AcBi2NiTcO9 (P21) by r²SCAN+U -> ρ<sub>calc</sub> 8.15 g/cc, energy above the convex hull of competing phases 31 meV/atom
PtCs<sub>2</sub>As<sub>2</sub> (Cmcm) by r2SCAN meta-GGA -> ρ<sub>calc</sub> 5.57 g/cc, energy above the convex hull of competing phases -24 meV/atom, cohesive energy per atom 3.21 eV/atom
W<sub>3</sub>Si<sub>4</sub>N<sub>9</sub> (P-6m2) by DFT (PBE) -> E<sub>form</sub> -0.81 eV/atom
beta-PbO by r²SCAN+rVV10 -> computed smallest direct bandgap minus fundamental bandgap of an isolated layer 0.10 eV, monolayer ionization potential 5.07 eV, vacuum level difference across the freestanding monolayer 0.00 eV, computed band gap increase from bulk to freestanding monolayer 0.72 eV, net sheet magnetisation of a free-standing layer 0 μB per nm²
HoCs<sub>5</sub>Te<sub>4</sub> (P-4m2) by DFT (PBE) -> E<sub>form</sub> -1.12 eV/atom
YCo2O4 (I41/a) by r2SCAN meta-GGA -> atomic volume 10.6 Å³/atom
heazlewoodite (Ni<sub>3</sub>S<sub>2</sub>) by r2SCAN meta-GGA -> ρ<sub>calc</sub> 6.08 g/cc, energy above the convex hull of competing phases -47 meV/atom, cohesive energy per atom 4.41 eV/atom, Fermi-level density of states 0.40 per eV per atom; vs measured: density = 5.87 g/cm³ (hexagonal, 298 K), cohesive energy = 4.3 eV per atom
K<sub>2</sub>Mg<sub>2</sub>C<sub>3</sub>O<sub>9</sub> (P6<sub>3</sub>/mmc) by r²SCAN+rVV10 -> total magnetic moment per atom 0.00 μ_B/atom
RuLi<sub>2</sub>H<sub>8</sub> (P1) by r²SCAN+rVV10 -> total magnetic moment per atom 0.00 μ_B/atom
Be<sub>3</sub>Cr<sub>2</sub>Si (P6<sub>3</sub>/mmc) by r2SCAN meta-GGA -> total magnetic moment per atom 0.00 μ_B/atom
HgNa<sub>2</sub>S<sub>2</sub> (C2/m) by r2SCAN meta-GGA -> K<sub>0</sub> 17 GPa
Ir<sub>3</sub>Lu (Pm-3m) by r2SCAN meta-GGA -> atomic volume 15.9 Å³/atom